Calculations on PrNiSi (space group P4/nmm) with PBEsol+DMFT (remark: 4f levels left out) yield a theoretical E_gap of 0.00 eV.
Calculations on AlB2-type ScB2 (space group P6/mmm) (+1.6% (0001) biaxial strain) with DFT-LDA (remark: without LO-TO splitting) yield a highest optical phonon frequency at Γ of 740 cm-1.
Calculations on InAlSb2 (space group P3m1) with GGA-PBEsol yield a volume of 31.7 Å³ per atom.
Calculations on ZnC4H4SeS3 (space group P1) with r2SCAN meta-GGA yield a density ρ of 2.163 g/cm³, a mean distance to the closest neighbouring atom of 1.444 Å, a unit-cell edge length a of 5.798 Å, a unit-cell edge length b of 5.976 Å, a lattice constant c of 7.602 Å and a ⟨d_NN⟩ for S of 1.680 Å.